Computed values

At the HSE06 hybrid DFT level, interstitial H near the interface of a-SiO2 on a-InGaZnO4 (interface model 2) (distance to interface 2 = 5.0 Å, in a-SiO2, CN(O) = 1 at q = +1, CN(Si) = 1 at q = -1) (remark: one site in one model; one charge is only metastable; this method missed its lab check) shows an E(+1/0) − E_V, with E_V of amorphous InGaZnO4 of 5.28 eV, a trap depth below the conduction band of amorphous InGaZnO4, +1/0 transition of -2.66 eV, an E(+1/0) − E_V, with E_V of amorphous SiO2 of 6.29 eV, a trap depth below the conduction band of amorphous SiO2, +1/0 transition of 1.19 eV, an E(+1/-1) − E_V, with E_V of amorphous InGaZnO4 of 3.55 eV and a trap depth below the conduction band of amorphous InGaZnO4, +1/-1 transition of -0.93 eV.

According to HSE06 hybrid DFT, an O vacancy with added 2 H near the interface of amorphous Al2O3 on amorphous InGaZnO4 (1.6 Å into the amorphous InGaZnO4 from interface 2) (remark: one site in one model; one charge is only metastable; the glass itself may hold the carrier; the passivant doesn't stay bonded at the defect; this method missed its lab check) has an E(+2/0) − E_V, with E_V of amorphous InGaZnO4 of 3.33 eV.